In2Si2S5O (Cm) by HSE06 → mean distance from the In site to its first shell of neighbours 2.295 Å
monoclinic In4CaBi2 (C2/m) by PBEsol → mean distance from the In site to its first shell of neighbours 3.348 Å
monoclinic Sc3Au2Zn2In2 (Cm) by r2SCAN → mean distance from the In site to its first shell of neighbours 3.006 Å
monoclinic In3GaNPAs2 (Cm) by r2SCAN → mean distance from the In site to its first shell of neighbours 2.227 Å
monoclinic InB3NP3 (Pm) by r2SCAN → mean distance from the In site to its first shell of neighbours 2.669 Å
AlIn3N3As (Pm) by r²SCAN+rVV10 → mean distance from the In site to its first shell of neighbours 2.184 Å
Au6In5 (C2/m) by PBEsol → mean distance from the In site to its first shell of neighbours 2.922 Å
monoclinic In4PAsBiSb (Pm) by r2SCAN → mean distance from the In site to its first shell of neighbours 2.733 Å